Relaxed structures from a DFT study of these cases:
- an N vacancy with added H near the interface of Si3N4 on Si(001)
- an N vacancy near the interface of Si3N4 on Si(001)

They can include metastable forms and reference structures, such as a clean host or a free molecule. Learned potentials proposed many of the starting structures, and made any amorphous part.

A periodic cell (H19N71Si163, charge -2), relaxed in r2SCAN:
253
Lattice="11.5491 0 0 0 11.5491 0 0.5542 0.4135 28.1478" pbc="T T T"
N 6.837 3.527 0.004
Si 6.548 8.945 0.044
N 11.376 5.006 0.056
N 6.535 10.634 0.1
H 0.112 5.955 0.27
N 4.145 0.207 0.548
N 4.021 3.927 0.452
Si 9.7 0.449 0.796
Si 9.911 4.543 0.978
Si 9.709 8.456 0.968
Si 2.463 3.454 1.139
Si 5.627 3.796 1.207
Si 2.535 11.513 1.225
Si 2.813 7.724 1.329
Si 5.632 11.412 1.403
Si 5.203 7.825 1.544
Si 9.964 2.362 2.218
Si 2.126 5.665 2.348
Si 9.769 6.383 2.369
Si 5.887 5.801 2.508
Si 9.634 10.2 2.477
Si 5.984 1.916 2.57
Si 2.161 9.636 2.574
Si 2.259 1.798 2.695
Si 5.72 9.675 2.92
Si 8.03 2.161 3.72
Si 0.185 6.052 3.704
Si 0.199 2.143 3.789
Si 7.876 6.046 3.772
Si 0.102 9.88 3.77
Si 3.969 5.774 3.892
Si 7.829 9.845 3.948
Si 4.139 1.933 4.048
Si 3.846 9.729 4.216
Si 0.197 4.106 5.115
Si 7.942 4.076 5.125
Si 0.174 0.221 5.203
Si 7.903 0.269 5.228
Si 0.181 7.922 5.154
Si 7.864 7.886 5.249
Si 4.056 3.927 5.31
Si 3.96 7.702 5.337
Si 4.015 0.12 5.49
Si 9.848 4.056 6.525
Si 9.82 0.18 6.608
Si 2.077 4.026 6.579
Si 6.034 4.036 6.574
Si 2.032 7.84 6.634
Si 5.947 7.844 6.621
Si 9.824 7.859 6.564
Si 2.027 0.193 6.696
Si 6.022 0.189 6.691
Si 9.841 2.15 7.924
Si 9.836 5.948 7.944
Si 2.07 2.146 7.996
Si 6 2.149 7.991
Si 2.079 5.926 7.979
Si 5.991 5.932 7.977
Si 2.086 9.765 7.99
Si 5.994 9.766 7.995
Si 9.824 9.773 7.954
Si 4.036 2.152 9.315
Si 7.944 2.157 9.327
Si 4.033 5.952 9.311
Si 7.918 5.951 9.331
Si 4.035 9.772 9.33
Si 11.719 2.148 9.365
Si 0.185 5.933 9.355
Si 11.732 9.749 9.367
Si 7.918 9.75 9.362
Si 4.046 0.187 10.623
Si 7.946 0.199 10.631
Si 11.752 0.177 10.652
Si 4.033 4.065 10.711
Si 7.925 4.065 10.74
Si 4.04 7.843 10.728
Si 11.754 4.061 10.763
Si 7.911 7.823 10.766
Si 11.755 7.823 10.764
Si 5.994 0.217 11.925
Si 2.133 0.217 11.993
Si 9.852 11.707 12.015
Si 2.144 4.087 12.127
Si 5.96 4.08 12.059
Si 9.844 4.077 12.121
Si 2.139 7.83 12.147
Si 5.955 7.823 12.115
Si 9.839 7.786 12.139
Si 5.934 2.112 13.315
Si 9.899 2.094 13.347
Si 6.026 9.866 13.281
Si 2.176 2.118 13.399
Si 9.837 9.773 13.372
Si 2.115 9.859 13.352
Si 2.17 5.94 13.64
Si 5.928 5.909 13.57
Si 9.866 5.918 13.635
Si 7.904 2.02 14.538
Si 4.101 10.014 14.581
Si 11.813 2.11 14.745
Si 7.902 9.74 14.695
Si 11.751 9.821 14.737
Si 4.081 2.167 14.796
Si 7.856 5.85 14.936
Si 4.076 5.922 15.133
Si 11.815 5.919 15.079
Si 7.898 11.722 15.937
Si 4.171 8.216 15.985
Si 4.052 0.262 16.141
Si 7.926 3.746 16.073
Si 11.701 11.747 16.083
Si 7.797 7.87 16.17
Si 0.319 8.018 16.255
Si 0.335 3.844 16.358
Si 4.099 3.77 16.554
H 9.608 9.829 17.19
Si 9.718 0.699 17.313
Si 9.828 3.158 17.308
Si 9.76 8.338 17.322
Si 2.395 8.698 17.384
Si 6.07 11.698 17.385
Si 5.938 8.538 17.495
Si 2.062 11.763 17.451
Si 6.22 3.209 17.619
Si 2.13 3.299 17.98
N 6.109 10.144 18.202
N 2.151 10.223 18.324
N 6.321 1.543 18.457
N 2.808 7.408 18.502
N 1.768 1.602 18.559
H 11.813 5.204 18.711
H 11.598 7.273 18.784
N 5.683 7.428 18.816
N 9.645 3.962 18.901
N 6.638 4.323 18.937
H 6.42 6.734 18.907
H 6.851 10.114 18.912
N 4.116 5.113 19.412
Si 4.197 6.822 19.413
Si 1.364 7.282 19.43
Si 9.957 11.21 19.442
N 11.129 9.923 19.501
Si 9.811 8.754 19.63
Si 8.143 4.056 19.698
Si 11.096 4.442 19.73
Si 1.248 10.113 19.83
Si 0.824 1.437 20.039
Si 2.557 4.647 20.12
N 10.713 0.966 20.232
Si 6.402 1.671 20.208
Si 5.395 4.289 20.182
N 8.76 10.138 20.16
H 10.083 1.76 20.283
N 0.528 3.14 20.483
N 1.584 8.624 20.529
N 1.734 6.133 20.588
N 7.776 2.62 20.664
N 5.079 2.689 20.672
N 1.562 11.526 20.839
H 3.966 10.161 20.889
N 9.244 7.791 20.991
H 6.148 8.707 20.965
N 8.329 5.064 21.097
N 4.098 7.119 21.189
N 10.861 5.153 21.309
N 5.974 0.551 21.495
Si 2.491 7.565 21.486
H 6.503 5.766 21.642
Si 8.332 9.246 21.604
N 5.774 5.066 21.689
Si 9.503 6.189 21.703
N 6.606 9.221 21.718
N 3.111 4.332 21.783
N 3.975 10.377 21.887
Si 8.281 3.601 22.002
Si 11.255 3.563 21.978
Si 4.877 1.791 22.137
Si 4.263 5.657 22.196
Si 2.644 11.455 22.225
N 9.802 2.82 22.345
Si 5.681 10.567 22.276
N 3.167 1.557 22.356
H 11.562 8.74 22.476
Si 2.513 3.092 22.815
H 11.023 11.543 22.784
N 11.265 7.956 23.046
N 0.815 3.017 23.133
N 2.358 8.009 23.067
N 8.939 9.544 23.238
N 9.23 6.437 23.433
N 7.997 3.791 23.713
N 8.223 0.94 23.83
N 5.434 2.033 23.797
Si 9.782 8.088 23.837
N 2.086 10.801 23.789
N 10.886 11.506 23.794
Si 9.124 2.404 23.862
N 4.192 5.923 23.903
Si 1.059 7.402 23.927
N 6.041 10.818 23.984
N 1.322 5.758 24.07
H 4.442 7.9 24.183
Si 9.22 11.077 24.172
Si 2.653 9.199 24.256
Si 6.584 0.878 24.423
N 3.053 3.512 24.366
H 0.575 5.243 24.53
Si 8.373 5.31 24.488
N 4.292 8.8 24.633
Si 2.8 5.19 24.733
Si 11.99 2.725 24.782
Si 0.796 11.514 24.757
N 7.016 6.269 24.887
N 10.287 2.49 25.036
Si 5.465 5.625 25.011
Si 4.45 2.782 25.054
N 1.39 8.411 25.301
Si 5.54 9.75 25.257
N 1.295 1.468 25.487
N 10.083 8.392 25.552
N 5.211 4.125 25.782
N 8.798 10.831 25.844
N 11.949 4.056 25.862
N 9.117 4.862 26.004
N 11.883 10.7 26.133
N 6.568 0.998 26.166
Si 10.31 3.694 26.225
N 3.916 1.705 26.287
N 6.97 8.824 26.256
Si 11.657 9.024 26.253
Si 8.802 9.219 26.35
Si 6.749 7.063 26.436
N 2.791 5.334 26.469
N 4.729 10.557 26.489
N 5.168 6.512 26.559
Si 2.297 1.699 26.914
Si 5.029 0.61 26.98
H 4.03 10.014 26.979
Si 7.992 11.932 27.02
Si 1.402 4.551 27.138
Si 4.418 5.054 27.064
H 10.281 3.234 27.61
Si 8.579 5.068 27.675
N 7.79 6.571 27.663
Si 11.986 11.065 27.816
N 9.03 1.321 27.882
N 2.053 3.163 27.908
H 2.981 8.326 28.045
N 11.592 9.233 28.014
N 2.028 11.871 27.971
H 7.729 2.972 28.104
H 8.364 7.303 28.069
N 8.828 8.998 28.056

A periodic cell (H19N71Si163), relaxed in r2SCAN:
253
Lattice="11.5491 0 0 0 11.5491 0 0.5542 0.4135 28.1478" pbc="T T T"
N 6.838 3.523 0.006
N 11.38 5.034 0.061
Si 6.565 8.949 0.053
N 6.555 10.639 0.11
H 0.081 6 0.239
N 4.02 3.948 0.42
N 4.161 0.247 0.552
Si 9.71 0.463 0.801
Si 9.91 4.556 0.959
Si 9.718 8.463 0.978
Si 2.464 3.481 1.12
Si 5.617 3.802 1.188
Si 2.554 11.539 1.227
Si 2.817 7.733 1.328
Si 5.646 11.423 1.4
Si 5.213 7.832 1.548
Si 9.968 2.372 2.217
Si 2.127 5.67 2.342
Si 9.77 6.378 2.374
Si 5.884 5.8 2.503
Si 9.635 10.203 2.487
Si 5.989 1.925 2.567
Si 2.175 9.65 2.572
Si 2.273 1.824 2.691
Si 5.722 9.684 2.922
Si 8.035 2.159 3.723
Si 0.188 6.047 3.703
Si 0.209 2.144 3.787
Si 7.875 6.039 3.773
Si 0.11 9.879 3.769
Si 3.971 5.765 3.891
Si 7.83 9.843 3.957
Si 4.149 1.926 4.053
Si 3.851 9.729 4.223
Si 0.198 4.099 5.116
Si 7.941 4.069 5.125
Si 0.183 7.917 5.146
Si 0.181 0.217 5.198
Si 7.903 0.263 5.232
Si 7.863 7.876 5.246
Si 4.06 3.918 5.307
Si 3.965 7.693 5.327
Si 4.019 0.115 5.497
Si 9.845 4.042 6.524
Si 9.826 0.165 6.606
Si 2.079 4.015 6.575
Si 6.034 4.016 6.573
Si 2.038 7.83 6.625
Si 5.948 7.825 6.618
Si 9.826 7.842 6.557
Si 2.03 0.187 6.699
Si 6.027 0.171 6.697
Si 9.837 2.132 7.928
Si 9.838 5.929 7.945
Si 2.062 2.135 8.002
Si 6 2.13 7.996
Si 2.078 5.913 7.976
Si 5.991 5.912 7.977
Si 2.091 9.749 7.99
Si 5.999 9.742 7.999
Si 9.833 9.749 7.957
Si 4.033 2.132 9.316
Si 7.938 2.125 9.33
Si 4.034 5.931 9.309
Si 7.918 5.917 9.327
Si 4.043 9.752 9.33
Si 11.711 2.126 9.369
Si 0.186 5.905 9.354
Si 0.191 9.72 9.368
Si 7.926 9.715 9.361
Si 4.047 0.163 10.623
Si 7.947 0.162 10.625
Si 11.746 11.696 10.648
Si 4.032 4.043 10.709
Si 7.922 4.034 10.737
Si 4.047 7.818 10.725
Si 11.747 4.034 10.767
Si 7.917 7.783 10.758
Si 11.756 7.788 10.765
Si 6.002 0.176 11.927
Si 2.129 11.724 11.987
Si 9.847 11.663 12.016
Si 2.144 4.043 12.127
Si 5.958 4.042 12.065
Si 9.835 4.037 12.128
Si 9.837 7.742 12.143
Si 2.146 7.791 12.145
Si 5.965 7.786 12.116
Si 9.892 2.047 13.346
Si 5.958 2.067 13.318
Si 6.027 9.826 13.29
Si 2.175 2.067 13.393
Si 9.817 9.726 13.373
Si 2.101 9.815 13.351
Si 2.178 5.891 13.636
Si 5.941 5.87 13.582
Si 9.859 5.871 13.643
Si 7.916 1.991 14.567
Si 4.093 9.935 14.573
Si 11.808 2.053 14.729
Si 7.895 9.711 14.719
Si 11.723 9.752 14.725
Si 4.097 2.083 14.766
Si 7.864 5.812 14.964
Si 4.084 5.856 15.123
Si 11.82 5.852 15.059
Si 4.163 8.149 15.998
Si 7.903 11.695 15.973
Si 7.982 3.708 16.119
Si 4.047 11.722 16.125
Si 11.666 11.685 16.06
Si 7.796 7.838 16.199
Si 11.849 7.941 16.241
Si 0.364 3.781 16.34
Si 4.111 3.686 16.504
H 9.666 9.811 17.122
Si 9.761 8.328 17.347
Si 9.728 0.683 17.357
Si 9.899 3.173 17.392
Si 2.36 8.59 17.379
Si 2.029 11.636 17.407
Si 6.052 11.646 17.398
Si 5.921 8.471 17.525
Si 6.228 3.182 17.621
Si 2.16 3.108 17.903
N 6.097 10.089 18.224
N 2.089 10.114 18.292
N 1.786 1.442 18.498
N 6.278 1.511 18.456
N 2.829 7.405 18.545
N 5.66 7.337 18.83
H 11.793 7.736 18.795
N 6.612 4.307 18.938
H 6.4 6.643 18.901
H 6.867 10.071 18.907
N 9.759 4.03 18.953
H 10.323 6.409 19.271
N 3.972 5.022 19.388
Si 4.145 6.719 19.374
Si 1.416 7.214 19.487
Si 9.97 11.225 19.508
N 1.115 5.539 19.556
N 11.103 9.91 19.589
Si 8.166 4.073 19.673
Si 10.969 5.159 19.719
Si 9.783 8.752 19.66
Si 1.225 10.03 19.823
Si 0.917 1.394 20.04
Si 2.299 4.288 19.962
N 10.782 1.001 20.206
Si 6.381 1.664 20.199
H 10.199 1.831 20.163
Si 5.311 4.282 20.158
N 8.744 10.161 20.211
N 7.776 2.607 20.624
N 0.885 3.032 20.581
N 1.667 8.578 20.608
N 5.07 2.675 20.697
H 4.039 10.432 20.762
N 1.59 11.441 20.829
H 6.228 8.72 20.913
N 9.244 7.805 21.045
N 8.322 5.07 21.095
N 3.886 7.1 21.105
N 5.87 0.481 21.464
N 10.885 5.17 21.454
N 5.63 5.113 21.637
Si 3.024 8.45 21.618
N 2.91 4.398 21.683
H 6.383 5.787 21.652
N 6.619 9.167 21.744
Si 8.36 9.248 21.653
N 3.901 10.158 21.746
Si 9.487 6.189 21.765
Si 11.32 3.514 21.875
Si 8.327 3.58 21.961
Si 4.857 1.772 22.146
Si 4.08 5.669 22.121
N 3.157 1.523 22.338
N 9.84 2.787 22.278
Si 5.727 10.515 22.294
Si 2.577 11.456 22.25
H 11.549 8.725 22.363
Si 2.442 3.097 22.734
H 11.035 11.591 22.805
N 11.32 8.035 23.066
N 2.477 8.229 23.144
N 0.783 3.024 23.157
N 8.953 9.557 23.278
N 9.241 6.474 23.474
N 8.043 3.797 23.667
N 8.238 0.945 23.816
N 5.435 2.019 23.785
Si 9.167 2.407 23.817
N 4.141 5.958 23.847
N 10.905 11.528 23.814
Si 1.157 7.497 23.863
Si 9.831 8.109 23.857
N 2.132 10.863 23.857
N 1.374 5.843 23.974
N 6.049 10.814 23.983
H 0.537 5.316 24.166
Si 9.239 11.093 24.187
N 3.062 3.52 24.272
H 4.415 7.911 24.319
Si 6.604 0.895 24.418
Si 8.366 5.317 24.476
Si 2.682 9.284 24.454
Si 2.78 5.188 24.689
N 4.329 8.835 24.735
Si 11.981 2.768 24.79
Si 0.799 11.566 24.792
Si 5.43 5.653 24.942
N 6.996 6.274 24.85
N 10.282 2.511 25.034
Si 4.434 2.8 25.011
Si 5.596 9.773 25.312
N 1.418 8.416 25.35
N 1.279 1.516 25.526
N 10.114 8.407 25.574
N 5.197 4.149 25.725
N 11.937 4.12 25.837
N 8.812 10.846 25.86
N 9.09 4.874 25.998
N 6.585 1.017 26.162
Si 10.305 3.73 26.206
N 11.909 10.713 26.152
N 3.912 1.751 26.284
N 6.986 8.835 26.267
Si 11.671 9.034 26.278
N 2.785 5.327 26.429
Si 6.736 7.06 26.404
Si 8.824 9.229 26.36
N 5.147 6.531 26.513
N 4.753 10.61 26.506
Si 2.295 1.738 26.929
Si 8.004 0.399 27.027
Si 5.035 0.668 26.978
Si 4.416 5.065 27.018
H 4.094 10.051 27.032
Si 1.388 4.587 27.115
H 10.289 3.264 27.592
Si 8.562 5.076 27.663
N 7.758 6.572 27.652
Si 12.001 11.085 27.832
N 9.032 1.337 27.902
N 2.034 3.201 27.916
H 8.344 7.305 28.043
H 2.997 8.328 28.042
N 11.606 9.254 28.038
N 2.039 11.901 27.986
H 7.745 2.972 28.118
N 8.841 8.99 28.067

A periodic cell (H19N71Si163), relaxed in r2SCAN:
253
Lattice="11.5491 0 0 0 11.5491 0 0.5542 0.4135 28.1478" pbc="T T T"
N 6.84 3.533 0.007
N 11.38 5.042 0.074
Si 6.571 8.958 0.065
N 6.558 10.648 0.125
H 0.067 6.013 0.241
N 4.019 3.961 0.444
N 4.159 0.253 0.574
Si 9.711 0.467 0.806
Si 9.908 4.558 0.965
Si 9.718 8.467 0.986
Si 2.463 3.49 1.136
Si 5.623 3.811 1.195
Si 2.55 11.544 1.243
Si 2.814 7.739 1.333
Si 5.646 11.429 1.415
Si 5.211 7.839 1.554
Si 9.964 2.376 2.22
Si 2.119 5.677 2.348
Si 9.762 6.381 2.377
Si 5.881 5.807 2.51
Si 9.629 10.209 2.492
Si 5.988 1.933 2.574
Si 2.169 9.653 2.58
Si 2.267 1.83 2.702
Si 5.717 9.687 2.933
Si 8.032 2.163 3.728
Si 0.177 6.051 3.703
Si 0.199 2.148 3.79
Si 7.869 6.044 3.778
Si 0.101 9.883 3.772
Si 3.965 5.77 3.893
Si 7.825 9.846 3.962
Si 4.145 1.932 4.058
Si 3.843 9.733 4.229
Si 0.184 4.103 5.116
Si 7.931 4.072 5.127
Si 0.166 7.919 5.142
Si 0.168 0.221 5.198
Si 7.894 0.268 5.235
Si 7.852 7.88 5.249
Si 4.051 3.924 5.31
Si 3.955 7.696 5.329
Si 4.009 0.121 5.501
Si 9.833 4.046 6.526
Si 9.813 0.17 6.608
Si 2.064 4.016 6.57
Si 6.024 4.018 6.574
Si 2.019 7.83 6.614
Si 5.937 7.829 6.618
Si 9.813 7.846 6.559
Si 2.015 0.191 6.695
Si 6.016 0.175 6.699
Si 9.822 2.137 7.93
Si 9.822 5.934 7.945
Si 2.043 2.138 7.997
Si 5.986 2.133 7.999
Si 2.056 5.915 7.965
Si 5.978 5.916 7.975
Si 2.065 9.748 7.974
Si 5.983 9.745 7.999
Si 9.815 9.753 7.957
Si 4.012 2.132 9.307
Si 7.924 2.13 9.335
Si 4.011 5.931 9.29
Si 7.903 5.924 9.328
Si 4.011 9.745 9.307
Si 11.695 2.129 9.368
Si 11.719 5.908 9.35
Si 7.909 9.721 9.362
Si 11.722 9.722 9.363
Si 7.929 0.166 10.63
Si 4.006 11.699 10.594
Si 11.726 11.697 10.643
Si 4.005 4.048 10.691
Si 7.904 4.042 10.737
Si 4.016 7.815 10.703
Si 11.727 4.039 10.764
Si 7.899 7.79 10.758
Si 11.737 7.792 10.76
Si 5.953 11.705 11.889
Si 2.106 0.175 11.983
Si 5.927 4.05 12.045
Si 9.837 11.666 12.021
Si 9.819 4.044 12.129
Si 2.125 4.053 12.119
Si 9.822 7.749 12.141
Si 2.127 7.79 12.137
Si 5.928 7.787 12.089
Si 5.879 2.05 13.252
Si 9.868 2.055 13.348
Si 2.091 9.812 13.342
Si 5.996 9.817 13.27
Si 2.141 2.077 13.381
Si 9.819 9.728 13.382
Si 2.148 5.895 13.636
Si 5.905 5.885 13.558
Si 9.845 5.881 13.643
Si 7.829 1.94 14.466
Si 4.074 9.956 14.572
Si 11.794 2.088 14.74
Si 7.87 9.674 14.688
Si 11.736 9.742 14.736
Si 4.057 2.112 14.755
Si 7.827 5.806 14.924
Si 4.059 5.886 15.116
Si 11.802 5.861 15.079
Si 7.841 11.664 15.903
Si 7.838 3.66 15.976
Si 4.16 8.179 16.008
Si 11.673 11.692 16.033
Si 4.022 11.762 16.117
Si 7.806 7.816 16.188
Si 0.328 7.947 16.277
Si 11.825 3.813 16.391
Si 4.066 3.728 16.495
H 9.654 9.755 17.139
Si 9.685 0.59 17.249
Si 9.721 3.017 17.167
Si 9.782 8.27 17.349
Si 2.384 8.673 17.419
Si 2.014 11.731 17.414
Si 6.03 11.667 17.379
Si 5.949 8.501 17.512
Si 6.167 3.192 17.608
Si 2.122 3.229 17.933
N 6.1 10.117 18.207
N 2.111 10.218 18.312
N 6.243 1.52 18.45
N 1.762 1.558 18.508
N 2.887 7.529 18.611
N 9.369 3.774 18.661
N 6.555 4.296 18.93
H 10.134 4.529 18.853
H 6.442 6.684 18.895
N 5.732 7.411 18.86
H 6.873 10.105 18.886
H 11.743 7.566 19.018
N 4.105 5.137 19.416
Si 4.22 6.84 19.43
Si 9.957 11.209 19.436
Si 8.07 3.997 19.647
Si 1.522 7.345 19.629
Si 9.839 8.729 19.647
N 11.131 9.928 19.562
Si 1.239 10.144 19.839
Si 0.832 1.505 20.006
H 10.124 1.857 19.982
Si 2.604 4.46 19.998
Si 11.543 4.959 19.951
N 10.721 1.039 20.09
N 1.504 5.752 20.054
Si 6.339 1.665 20.198
Si 5.373 4.311 20.203
N 8.765 10.124 20.168
N 0.662 3.177 20.528
N 7.711 2.591 20.668
N 5.047 2.706 20.705
N 1.732 8.735 20.659
H 4.048 10.48 20.788
N 1.547 11.569 20.848
H 6.236 8.779 20.889
N 8.414 5.014 21.026
N 9.29 7.781 21.02
N 3.965 7.176 21.168
N 5.854 0.506 21.478
N 10.968 5.174 21.628
Si 8.381 9.238 21.626
N 3.061 4.364 21.741
N 5.709 5.158 21.671
H 6.454 5.842 21.656
Si 9.531 6.159 21.737
Si 3.078 8.527 21.67
N 6.634 9.204 21.73
N 3.908 10.217 21.775
Si 11.257 3.49 21.967
Si 8.335 3.562 21.953
Si 4.865 1.805 22.168
Si 4.159 5.716 22.177
N 9.81 2.711 22.295
Si 5.741 10.543 22.31
Si 2.557 11.507 22.268
N 3.169 1.554 22.367
H 11.563 8.748 22.38
Si 2.491 3.111 22.786
H 11.033 11.598 22.823
N 11.334 8.043 23.068
N 0.816 2.992 23.154
N 2.488 8.269 23.167
N 8.964 9.565 23.256
N 9.214 6.497 23.44
H 0.723 5.305 23.491
N 8.056 3.827 23.659
N 8.225 0.956 23.849
N 5.436 2.044 23.811
Si 9.146 2.418 23.848
Si 9.832 8.11 23.843
N 10.896 11.538 23.83
N 4.172 5.97 23.893
Si 1.169 7.517 23.875
N 2.12 10.889 23.868
N 1.397 5.869 23.987
N 6.049 10.827 24.002
Si 9.231 11.097 24.19
N 3.053 3.537 24.334
Si 6.596 0.908 24.445
H 4.405 7.92 24.362
Si 8.379 5.345 24.471
Si 2.682 9.312 24.479
Si 2.782 5.21 24.719
Si 12 2.785 24.805
N 4.328 8.851 24.763
Si 0.786 11.58 24.81
N 7.01 6.29 24.882
N 10.295 2.543 25.03
Si 5.454 5.66 24.986
Si 4.439 2.816 25.052
Si 5.6 9.784 25.333
N 1.425 8.42 25.367
N 1.273 1.522 25.55
N 10.11 8.413 25.568
N 11.958 4.132 25.845
N 5.204 4.16 25.766
N 8.807 10.848 25.863
N 9.102 4.901 25.997
N 6.58 1.028 26.185
Si 10.325 3.766 26.202
N 11.907 10.713 26.164
N 3.911 1.756 26.306
N 6.989 8.847 26.283
Si 11.666 9.034 26.285
Si 6.749 7.074 26.432
Si 8.826 9.234 26.365
N 2.787 5.368 26.453
N 5.162 6.545 26.548
N 4.757 10.619 26.528
Si 2.292 1.747 26.949
Si 8.005 0.404 27.038
Si 5.034 0.676 27.003
Si 4.414 5.089 27.049
Si 1.393 4.603 27.126
H 4.102 10.055 27.055
H 10.286 3.282 27.584
Si 8.57 5.082 27.665
N 7.771 6.583 27.677
Si 12.001 11.086 27.844
N 9.04 1.343 27.901
N 2.043 3.217 27.925
H 2.994 8.338 28.048
N 11.607 9.252 28.046
N 2.037 11.908 28.002
H 7.742 2.981 28.115
H 8.361 7.31 28.071
N 8.846 9.002 28.072
